Mn at the Σ5 (310)[001] symmetric tilt grain boundary in fcc Cu, substituting for Cu, 2.47 solute atoms per nm² by DFT-r2SCAN -> shortest Mn–Cu interatomic distance 2.63 Å, Bader charge q_B of the Mn impurity 0.84 e, normal expansion relative to the clean grain boundary 0.04 Å, m_Mn, magnetic moment of the Mn solute 4.17 μB
Mn substituting for Cu at the (101)[010] symmetric tilt grain boundary in θ-CuAl2, 1.08 solute atoms per nm² by DFT-r2SCAN (remark: a lower structure of the clean boundary exists; the solute's site lies off the boundary plane) -> shortest Mn–Cu interatomic distance 2.40 Å, shortest Mn–Al interatomic distance 2.42 Å, normal expansion relative to the clean grain boundary 0.03 Å